Computed values

1. AlAs(110) surface, slab thickness = 16.1 Å: r2SCAN meta-GGA electron affinity 4.32 eV [measured: AlAs (F-43m): electron affinity 3.5 eV (approximate value)]
2. Sb2STe2 [R3m, no. 160], 2D sheet, thickness of 2 layers: DFT-LDA (remark: doubtful) electron affinity 5.66 eV